1. rhombohedral SrY2Al9 [R-3m], neutral Vac_Sr, 48-atom host supercell: MS-PBEl DOS within ~0.4 eV of EF 0.419 states/eV per atom
2. cubic Ti2CrIr [Fm-3m], Ag_Ir, on 1 of 8 sublattice sites: MVS DOS within ~0.4 eV of EF 0.701 states/eV per atom, spin polarization ratio near the Fermi energy -59.66 %, total magnetization of the cell 7.234 Bohr magnetons, max. atomic spin moment ms 2.101 Bohr magnetons
3. tetragonal Y2BiO2 [I4/mmm], Hf_Bi, on 1 of 5 sublattice sites: r2SCAN+SOC DOS within ~0.4 eV of EF 0.238 states/eV per atom
4. tetragonal FePt3 [I4/mmm], neutral Vac_Fe, 32-atom host supercell: r2SCAN DOS within ~0.4 eV of EF 0.915 states/eV per atom, spin polarization ratio near the Fermi energy -13.88 %, total magnetization of the cell 30.7 Bohr magnetons, max. atomic spin moment ms 3.437 Bohr magnetons
5. tetragonal HfZr2Ru3 [P4/mmm], Nb_Hf, on 1 of 4 sublattice sites: PBEsol DOS within ~0.4 eV of EF 0.431 states/eV per atom
6. Sr8Pd5Au [I-4], Ag substituting for Pd (site 1 of 2), 5% Ag: HSE06 DOS within ~0.4 eV of EF 0.409 states/eV per atom
7. Cu3Au-type TaIr3, Mn_Ta, on 1 of 8 sublattice sites: HSE06 DOS within ~0.4 eV of EF 0.303 states/eV per atom, spin polarization ratio near the Fermi energy 12.68 %, total magnetization of the cell 4.376 Bohr magnetons, max. atomic spin moment ms 4.295 Bohr magnetons
8. PdF3 [R-3c], neutral F vacancy, 32-atom cell: PBEsol DOS within ~0.4 eV of EF 0.551 states/eV per atom
9. cubic Hf4PtAu7Al4 [F-43m], far configuration: r2SCAN DOS within ~0.4 eV of EF 0.286 states/eV per atom
10. rhombohedral HfZrNbN2 [R3m]: HSE06 DOS within ~0.4 eV of EF 0.291 states/eV per atom, Hill shear modulus 137.4 GPa, Hill-averaged Young's modulus 347.7 GPa, elastic modulus C11 433.0 GPa, elastic modulus C12 139.6 GPa, elastic modulus C13 159.9 GPa
11. tetragonal TaTi4C5 [I4/m], neutral Vac_C (next to 1 Ta and 5 Ti), 30-atom host supercell: HSE06 DOS within ~0.4 eV of EF 0.162 states/eV per atom
12. monoclinic BaSr2Pd2Cd2 [C2/c]: PBEsol (remark: doubtful: it relaxed to a cell whose proportions differ from the given one's by over 8%) DOS within ~0.4 eV of EF 0.497 states/eV per atom, E_mix (ref. Ba3Pd2Cd2 and Sr3Pd2Cd2, both Immm) 2.856 meV per atom
13. monoclinic Mg3Ni4P4 [C2/m], neutral Ni_Mg (6-fold site), 33-atom host supercell: PBEsol DOS within ~0.4 eV of EF 0.437 states/eV per atom
14. CoNi3Cu2Al6 [Amm2]: PBEsol DOS within ~0.4 eV of EF 0.391 states/eV per atom
15. cubic tetracobalt nitride [Pm-3m], Cd_Co (14-fold site), 6.25% Cd substitution: HSE06 DOS within ~0.4 eV of EF 0.200 states/eV per atom, spin polarization ratio near the Fermi energy -42.98 %, total magnetization of the cell 26.74 Bohr magnetons, max. atomic spin moment ms 1.953 Bohr magnetons
16. orthorhombic TaWMo2Se8 [Imm2], Sc_Mo, on 1 of 4 sublattice sites: HSE06+D3(BJ) (remark: doubtful: the cells may differ in a second way, such as a distortion that only some of them made, so their differences needn't come from the stated change) DOS within ~0.4 eV of EF 0.313 states/eV per atom